DFT results

## NiLaGe<sub>2</sub> (space group Cmcm), (001) slab, NiLaGe2 termination above NiLaGe2
r²SCAN results
mean of the two principal surface stresses (tension positive): 2.3 N/m

## Cs2MnSnTe4 (space group Fddd), (010) surface, ending in 2 Te over Cs2MnSn, from the bulk band edges
r²SCAN+rVV10 results
ionisation energy: 5.09 eV